First-principles data

When an arsenic–boron defect pair (As_Ga–B_Ga) in zinc-blende gallium arsenide (charge +1, spin 1/2, about Cs symmetry, nucleus: As with 1 B at 2.13 Å, 2 Ga at 2.51 Å and 1 As at 2.65 Å, with the most spin) is calculated with DD-PBE0 on HSE06 geometries, the quadrupole coupling eQVzz/h of ⁷⁵As is 96.7 MHz and the net spin on the atom (in its Voronoi cell) is 0.240 electrons.